Simulation summary

compound	symmetry	functional	remark	formation energy [eV/atom]
Cr2Ir3	I4/mmm	PBEsol	-	-0.17
Mn4Ni5	I4/mmm	PBEsol	not the ground state	0.04